wurtzite AlN with Gd on 16.7% of the cation sites, stress-free, one quasi-random Al40Gd8N48 cell by LDA (remark: the same calculation in r2SCAN+rVV10 missed its lab check) => thickness-mode electromechanical coupling coefficient kt² 9.3 %